Calculated properties

* Ga_Al point defect close to the interface of amorphous Al₂O₃ on amorphous In₃GaZn₂O₈, 5.1 Å into the amorphous Al2O3 from interface 1, at a site bonded to 5 O, Fermi level at the VBM of amorphous In3GaZn2O8, against α-Ga and fcc Al: HISS (remark: one site in one model; a hybrid's energy for a metal is a doubtful reference; not checked against measurements) ΔE_f, charge state 0 3.18 eV
* interstitial Cl in amorphous In-Ga oxide (In:Ga = 1:2), at a site where it rests at charge -1 as a chloride ion, with Cl bonded to Ga at 2.62 Å, In at 2.81 Å, In at 2.83 Å, Fermi level at the conduction band minimum, against ½Cl2: r2SCAN meta-GGA (remark: a learned potential made the glass; not checked against measurements; one site in one model) ΔE_f (charge -1) -0.88 eV
* CN adsorbed on the Al-terminated NiAl(100) surface: RPBE//rev-vdW-DF2 (remark: the same calculation in rev-vdW-DF2 missed its lab check) ΔE_form with CH₄, NH₃ and H₂ gases as the energy reference 2.19 eV
* interstitial H near the β-Ga₂O₃(010)/a-SiO₂ interface, 0.0 Å into the β-Ga2O3 from interface 2, bonded to 1 O at charge +1, bonded to 1 Ga at charge -1, Fermi level at the VBM of β-Ga2O3, against H2 molecules: r2SCAN meta-GGA (remark: one site in one model; not checked against measurements) ΔE_f, charge state +1 -4.06 eV, ΔE_f, charge state -1 2.70 eV
* N_O point defect close to the interface of amorphous Al₂O₃ on amorphous InGa₃Zn₂O₈, 0.7 Å into the amorphous Al2O3 from interface 1, at a site bonded to 3 Al, Fermi level at the VBM of amorphous InGa3Zn2O8, against N2 molecules and O2 molecules: HSE06 hybrid DFT (remark: one site in one model; includes a wider rearrangement of the stack; not checked against measurements) ΔE_f, charge state +2 2.18 eV
* CH2 adsorbed on Si-terminated MnP-type RhSi(011) (axes b < a < c) precovered with 15.2 Si per nm², 1.58 nm² cell: optB88-vdW//rev-vdW-DF2 (remark: the same calculation in rev-vdW-DF2 missed its lab check on clean surfaces; an adsorbed state may be short-lived) ΔE_f [CH₄(g)/H₂(g) reference] 0.17 eV, E_ads − E_ads(clean surface), positive if weaker -0.74 eV
* NiCl* on Si-terminated NiSi₂(111) precovered with 15.6 Si*/nm², 1.15 nm² cell: rev-vdW-DF2 (remark: this method missed its lab check on clean surfaces; an adsorbed state may be short-lived) formation energy referenced to solid Ni and gas-phase HCl and H₂ -0.97 eV, E_ads − E_ads(clean surface), positive if weaker 0.38 eV
* Ti(CH2)(CH3) adsorbed on Si/Ti-terminated C54-TiSi2(131) (axes a < b < c): r2SCAN+rVV10//rev-vdW-DF2 (remark: the same calculation in rev-vdW-DF2 missed its lab check) formation energy referenced to solid Ti and gas-phase CH₄ and H₂ -0.09 eV
* Ni(tmeda)(CH3)Cl adsorbed on Al-terminated Ni2Al3(10-11), tmeda: tetramethylethylenediamine: rev-vdW-DF2 (remark: this method missed its lab check; a bond is so stretched that an adsorbate may be little more than its pieces) formation energy referenced to solid Ni and gas-phase CH₄, NH₃, HCl and H₂ 2.29 eV
* SiH₃SiH₂SiH₂/Si-terminated NbSi₂(10-12) with an I precoverage of 5.2 nm⁻², 1.53 nm² cell: r2SCAN+rVV10//rev-vdW-DF2 (remark: the same calculation in rev-vdW-DF2 missed its lab check on clean surfaces; the layer rearranges into a higher form than its reference, and a lower one may exist) ΔE_f [SiH₄(g)/H₂(g) reference] -0.73 eV
* CH₂CH₂OH adsorbed on a Rh(111) slab already carrying 2.5 Me-amd per nm², 1.57 nm² cell, Me-amd: N,N'-dimethylacetamidinate: RPBE//rev-vdW-DF2 (remark: the same calculation in rev-vdW-DF2 missed its lab check on clean surfaces) ΔE_form with CH₄, H₂O and H₂ gases as the energy reference 3.36 eV
* Hf(cyclo[CCHCHCHCH])(N(CH3)2)3 adsorbed on Si-terminated HfSi(210) (axes b < c < a): optB88-vdW//rev-vdW-DF2 (remark: the same calculation in rev-vdW-DF2 missed its lab check; an adsorbate's ring lies on the surface, and has nearly left its metal) formation energy w.r.t. Hf(s) + CH₄(g) + NH₃(g) + H₂(g) 6.16 eV
* interstitial Cl in amorphous Ga-Zn oxide (Ga:Zn = 1:2), at a site where it rests at charge -1 as a chloride ion, with Cl bonded to Zn at 2.29 Å, Zn at 2.59 Å, Zn at 2.78 Å, Zn at 2.79 Å, Fermi level at the conduction band minimum, against ½Cl2: HSE06 hybrid DFT (remark: a learned potential made the glass; not checked against measurements; one site in one model; includes a lasting rearrangement of the glass) ΔE_f (charge -1) -1.30 eV
* H interstitial near the amorphous Al₂O₃/monolayer MoS₂ interface, 0.4 Å into the monolayer MoS2 from interface 1, bonded to 1 O at charge +1, bonded to 1 S at charge -1, Fermi level at the VBM of monolayer MoS2, against H2 molecules: HISS (remark: one site in one model; its depth differs with its charge; not checked against measurements) ΔE_f, charge state +1 -2.65 eV
* Sn on the Si site near the interface of SiO₂ on Si₃N₄, 1.2 Å into the amorphous SiO2 from interface 2, at a site bonded to 1 N + 3 O, Fermi level at the VBM of amorphous Si3N4, against grey Sn and Si: HISS (remark: one site in one model; a hybrid's energy for a metal is a doubtful reference; not checked against measurements) ΔE_f, charge state 0 4.69 eV, ΔE_f, charge state -1 7.82 eV, ΔE_f, charge state -2 11.26 eV
* Mg on In's site near the interface of amorphous HfO2 on amorphous In3GaZn2O8, 1.1 Å into the amorphous In3GaZn2O8 from interface 2, at a site bonded to 6 O, Fermi level at the VBM of amorphous In3GaZn2O8, against hcp Mg and tetragonal In: HISS (remark: one site in one model; not converged with the cell's size; a hybrid's energy for a metal is a doubtful reference; not checked against measurements) ΔE_f, charge state +1 -2.81 eV, ΔE_f, charge state 0 -0.56 eV